DFT results

r²SCAN+rVV10 run on gaseous tetrafluorooxotungsten (WOF4), W atom (bonded to O and 4 F), isolated molecule finished: length of the W–O bond = 1.68 Å, length of the W–F bond = 1.85 Å
r²SCAN+rVV10 run on α-cristobalite SiO2(101) with 4.9 single silanols per nm², W atom (bonded to O and 4 F, and to O of the surface) of intact adsorbed WOF4, coverage 0.61 per nm² finished: length of the W–O bond = 1.68 Å, minimum bond distance r_min(W–F) = 1.85 Å, W-F bond length (max) = 1.88 Å, adsorbate–surface W–O bond length = 2.34 Å, height z (z = 0 at the top heavy atom of the adsorbate-free surface) = 2.2 Å
r²SCAN+rVV10 run on unpassivated silicon (100) in the p(2×2) tilted-dimer structure, W atom (in Cl2OW; bonded to O and 2 Cl, and to Si of the surface) of reacted WOCl4 (split into Cl2OW (on Si) and 2 × Cl (on Si)), adsorbed at an areal density of 0.85/nm² (remark: other products may be lower) finished: length of the W–O bond = 1.85 Å, minimum bond distance r_min(W–Cl) = 2.23 Å, W-Cl bond length (max) = 2.27 Å, adsorbate–surface W–Si bond length = 2.33 Å, height z (z = 0 at the top heavy atom of the adsorbate-free surface) = 1.8 Å